Calculated properties

1. N6S2TeZr6 (space group P-31m, No. 162): GGA-PBEsol (remark: doubtful: the gap is so narrow that the bands may be inverted) hole effective mass m_h* harmonically averaged over directions 0.421 m_e
2. Fr5AuBr4 (francium gold bromide) (space group I4/mmm, No. 139), (100) face, t_film = 5.2 Å: HISS calculated E_g (direct) 3.837 eV
3. intermetallic MgNiZn11 (space group P-1, No. 2), Co at the Zn position (next to 10 Zn), 1/22 substitution: PET-OMat-S (machine-learned potential) (remark: doubtful) substitution energy -0.6 eV
4. intermetallic Sr2IrIn2 (space group C2/m, No. 12): r2SCAN meta-GGA (remark: doubtful: the k-mesh, or the interpolation on it, may be too coarse) a-axis length 12.03 angstrom, lattice parameter b 4.369 angstrom, unit cell dimension c 12.07 angstrom
5. Ba2HgSb2 (barium mercury antimonide) (space group Cmc21, No. 36), (100) face, t_film = 4.9 Å: r2SCAN meta-GGA electron affinity 1.4 eV
6. Sr2Ni3 (space group P-3m1), (10-10) surface, 7.0 Å film: WC DOS within ~0.2 eV of E_F 1.046 states/eV per atom, spin polarization near the Fermi level -41.13 %, largest atomic spin magnetic moment 0.534 μ_B
7. KBaSb (potassium barium antimonide) (space group F-43m, No. 216), (110) face, t_film = 17.3 Å: GGA-PBEsol γ_surf 0.4 J/m2
8. intermetallic Y5RuCu4, film with its surfaces parallel to the (110) planes, about 7 Å thick, with silver in place of the outermost copper: r2SCAN meta-GGA vacuum work function 3.6 eV
9. La2Pd6B (lanthanum palladium boride) (space group R-3m, No. 166), (0001) face, t_film = 20.5 Å: GGA-PBEsol vacuum work function 4.0 eV
10. O2S3Sb2Sr2 (space group C2/m, No. 12), Cl at the S position (10-fold site), 1/9 substitution: r2SCAN meta-GGA a-axis length 13.26 angstrom, lattice parameter b 3.874 angstrom, unit cell dimension c 9.327 angstrom, doped-site bond distance d_avg, averaged over the 10 nearest neighbours 3.308 angstrom, ΔV/V (per-atom volumes) 2.894 %
11. CsCaP (cesium calcium phosphide) (space group P4/nmm, No. 129), neutral P monovacancy, supercell of 48 atoms: HSE06 hybrid DFT calculated largest eigenvalue gap in the neighborhood of the Fermi level 1.360 eV, largest atomic spin magnetic moment 0.026 μ_B
12. CrSbSe (space group P213, No. 198), (001) face, t_film = 12.6 Å: GGA-PBEsol largest atomic spin magnetic moment 2.990 μ_B
13. C11b Cr2Al (space group I4/mmm), Cu substituting for Cr, 1 in 18: HSE06 hybrid DFT DOS within ~0.4 eV of E_F 0.414 states/eV per atom
14. intermetallic PtAgBi2 (space group P-3m1, No. 164): r2SCAN meta-GGA DOS within ~0.4 eV of E_F 0.359 states/eV per atom
15. intermetallic Mg3Ag4Al (space group R-3m, No. 166), Cd at the Al position, 1/4 substitution: DFT-LDA (remark: doubtful: it includes the strain energy of another functional's geometry) substitution energy 0.2 eV
16. intermetallic TiTa3Mn8 (space group P3m1, No. 156), vanadium at the Ta position (next to 12 Mn, 3 Ta and 1 Ti), 1/9 substitution: GGA-PBEsol a-axis length 4.717 angstrom, unit cell dimension c 7.752 angstrom, doped-site bond distance d_avg, averaged over the 16 nearest neighbours 2.776 angstrom, ΔV/V (per-atom volumes) -0.809 %